With r2SCAN ΔSCF on r2SCAN+rVV10 geometries, we obtain for a C atom (in C5HF6O2; bonded to O and 2 C; one of 2 alike) of reacted hexafluoroacetylacetone (enol) (split into C5HF6O2 (on Hf) and H (on O)) on fluorinated monoclinic HfO2(001) surface with 7.6 bridging F atoms per nm² (adsorption density 0.95 nm⁻²) (remark: its lab check passed, but had no case like this; one of several forms of this termination; the surface is metastable, as it has a lower form; other products may be lower; less sure, as electrons probably drifted into a level that the hole pulls down) a C 1s core-level binding energy (CLBE, from the surface's pre-adsorption vacuum level, aligned to one measured peak) of 293.31 eV.

Calculations on the reaction O-AlEt2* + H2O2 → O-AlEt(OOH)* + C2H6 (co-reactant's ligand exchange; following O-H* + AlEt3 → O-AlEt2* + C2H6; the grafted Al is bonded to one O and one OH of the surface) on α-cristobalite SiO2(101) surface with 4.9 single silanol groups/nm² (computational cell spanning 1.63 nm^2) with HSE06-D3(BJ)//r2SCAN+rVV10 with a ωB97M-V cluster correction (remark: not checked against measurements) yield a ΔE_rxn (separated reactants → separated products) of -1.36 eV and a ΔE (separated reactants → adsorbed products, before desorption) of -1.29 eV.

Calculations on a C atom (bonded to 2 H, O and C; C-O 1.40 Å, C-C 1.52 Å) of intact adsorbed Ti(OEt)4 on hydroxyl-covered (0001) face of alpha-Al2O3 bearing 15.3 bridged OH groups per square nanometre (adsorption density 0.73 nm⁻²) with PBEsol ΔSCF on r2SCAN+rVV10 geometries (remark: its lab check passed, but had no case like this) yield a C 1s core-level binding energy (CLBE, from the surface's pre-adsorption vacuum level, aligned to one measured peak) of 291.60 eV.

Calculations on the reaction Ir(C2H4)2(Cp)* → Ir(cyclo[CCHCHCHCH])(C2H4)2* + H* on Ir(211) precovered with 7.7 O per nm² (periodic surface cell of 1.82 square nanometres) with optB88-vdW//rev-vdW-DF2 (remark: the same calculation in rev-vdW-DF2 missed its lab check on clean surfaces' barriers; any barrier to entering the layer is left out) yield a TS energy vs. gas-phase reactant of -1.30 eV.